First-principles data

Within r2SCAN, CaMgC3 [Pmn2_1, #31] is found to have an electron effective mass m* of 0.57 m_e.